Calculated properties

| Crystal | Symmetry | lab value | Theory | Remark | Formation energy per atom [eV atom⁻¹] |
|---|---|---|---|---|---|
| AlYBaO4 | I4mm | - | SCAN+rVV10 | - | -3.5 |
| Mo3C2 | P4/mbm | Mo3C2 (phase not stated): formation enthalpy = -64 kJ/mol | HSE06 hybrid DFT | doubtful: it includes the strain energy of another functional's geometry | 0.3 |
| BiTaNa2O6 | R3 | - | MACE-MPA-0 (machine-learned potential) | - | -2.0 |
| post-perovskite MgGeO3 | - | MgGeO3 (phase not stated): formation enthalpy = -1208.3 kJ/mol, or -2.5046 eV/atom (298 K) | MACE-MPA-0 (machine-learned potential) | - | -2.1 |